First-principles data

SnNb3S6 (P63/mcm) (r2SCAN structure) was studied in r²SCAN + Boltzmann transport with a constant relaxation time (remark: this method missed its lab check on Hall coefficients for a constant mean free path; so anisotropic that a polycrystal's value can lie far from the mean; numerically unsure, as it hardly conducts in one direction), where its ordinary weak-field Hall coefficient at 295 K (negative if electron-like) (field along a) equals 7.02 ×10⁻¹⁰ m³/C, its ordinary weak-field Hall coefficient at 295 K (negative if electron-like) (field along c) equals 14.0 ×10⁻¹⁰ m³/C and its ordinary weak-field Hall coefficient at 295 K (negative if electron-like) (averaged over directions) equals 9.36 ×10⁻¹⁰ m³/C.

Within ωB97M-V//ωB97X-D3(BJ), the gas-phase dissociative ionization e⁻ + MoOCl(NMe2) → MoCl(NMe2)⁺ + O + 2 e⁻ (remark: not checked against measurements; a ground state's spin is unsure) is found to have a thermochemical threshold energy at 0 K of 13.34 eV.

Within r²SCAN+rVV10, a C atom (in C2H6N; bonded to 3 H and N; C-N 1.45 Å) of the adsorbed product of the step Hf(NMe2)4 → Hf(NMe2)3* + NMe2* on bare (10-10) facet of hexagonal wurtzite ZnO (surface concentration Γ = 0.75 nm⁻²) (remark: the product may have lower forms) is found to have a shortest bond length C-H of 1.09 Å, a longest bond length C-H of 1.10 Å and a height above the adsorbate-free surface's top heavy atom of 2.6 Å.

Within LAK on r²SCAN geometries, a Zn atom (bonded to 4 O; 3.50 Å from the defect) at interstitial H (charge -1; as H on metal; nearest metals Ga at 1.6 Å, Zn at 2.0 Å, Ga at 2.6 Å, Zn at 3.1 Å and In at 3.2 Å) in low-density non-crystalline InGaZnO4 (mass density 5.53 g/cm³) (remark: such values missed their lab check; a learned potential made the glass; usually not the lowest form at this charge) is found to have a quadrupole coupling C_Q of ⁶⁷Zn of 26.9 MHz.

Within transition-state theory on ωB97M-V//r²SCAN+rVV10, the reaction O-H* + Hf(NEtMe)4 → O-Hf(NEtMe)3* + HNEtMe (Hf(NEtMe)4 = tetrakis(ethylmethylamido)hafnium) at a full inhibitor layer of butylphosphonic acid (bound by BuPO3H2 + OH* → PC4H10O3* + H2O; 3.4 per nm²), less one molecule per cell, on a-SiO2 (4.1 OH/nm²) (cell footprint 1.45 nm², gas pressure set to 10 Pa) (remark: not checked against measurements; an unconfirmed saddle; one patch of a glass that a learned potential made; the slab has a lower form; with estimated vibrations) is found to have a log10 of the rate constant of the reaction from the adsorbed state in s⁻¹ (250 °C) of 5.9.

An In atom (bonded to 5 O; 3.83 Å from the defect) at an O vacancy holding two H (charge +2; as one H on metal and a hydroxyl; the missing O was bonded to 3 In and 1 Zn; nearest metals Zn at 1.9 Å, In at 2.0 Å, In at 2.3 Å, In at 2.9 Å and Zn at 3.7 Å) in amorphous mixed oxide of indium, gallium and zinc in the atomic proportions 1:1:2 was studied in HSE06 on r²SCAN geometries (remark: such values missed their lab check, which had only other elements; a learned potential made the glass), where its quadrupole coupling C_Q of ¹¹⁵In equals 188 MHz.

Within HSE06, O_i in a-In-Ga-O (In:Ga = 2:1) (where the defect of charge 0 is a peroxide species, each O coordinated to Ga and In, the first at 1.90 and 2.28 Å, the second at 1.89 and 2.48 Å, respectively) (remark: a learned potential made the glass; not checked against measurements, and a related check on crystals missed; a single hole may be bound too weakly; one site in one model; a lower form of another sort isn't counted) is found to have a transition level below conduction band (0/-1) of 0.24 eV, a transition level below conduction band (-1/-2) of 1.07 eV, a transition level above valence band (0/-1) of 2.14 eV and a transition level above valence band (-1/-2) of 1.32 eV.

Within ωB97M-V//ωB97X-D3(BJ), the gas-phase dissociation Sn(OtBu)⁻ → Sn + OtBu⁻ (remark: not checked against measurements; an atom's spin-orbit lowering may be too small) is found to have a dissociation energy at 0 K of 2.31 eV.

CoSi2 (cobalt disilicide) (Fm-3m, cubic) (C1 (fluorite) structure, hydrostatic pressure held at 8 GPa, pulled along [111] with the remaining stresses relaxed to that hydrostatic state, stress and strain zeroed after pressurization) was studied in r²SCAN (remark: the structure may change to another form before the highest stress; past the first instability in r2SCAN), where its lowest phonon frequency (over a small supercell's wavevectors without the translations, negative if imaginary, at 25% tensile strain) equals -1.72 THz and its lowest phonon frequency (over a small supercell's wavevectors without the translations, negative if imaginary, at 30% tensile strain) equals -3.42 THz.

Within ωB97X-D3(BJ), gaseous In(SiH3)2⁻ (singlet, anion of: bis(silyl)indium) is found to have a In-Si distance (center to ligand) of 2.690 Å and a Si-In-Si angle of 83 degrees.

An H atom (of a hydroxyl; nearest O at 0.988 and 1.68 Å; its O has In at 2.12 Å (which has 6 O), In at 2.31 Å (6 O)) at interstitial H (charge -1; as a hydroxyl; nearest metals In at 2.6 Å, In at 2.6 Å, In at 2.8 Å, In at 2.9 Å and In at 3.0 Å) in In2O3 (amorphous) was studied in LAK on r²SCAN geometries (remark: such values missed their lab check, which had only other elements; a learned potential made the glass; it may ionize in a larger cell; metals trap two of the electrons, and in HSE06 such forms are almost never as stable as charge +1; includes a lasting rearrangement of the glass), where its quadrupole coupling C_Q of ²H equals 0.220 MHz and its field-gradient asymmetry η equals 0.02.

Within PBE0-D3(BJ)//ωB97X-D3(BJ), the gas-phase ion-pair formation e⁻ + MoCl5(SH) → MoCl4(SH)⁺ (as loosely held pieces) + Cl⁻ + e⁻ (remark: not checked against measurements) is found to have a thermochemical threshold energy at 0 K of 5.87 eV.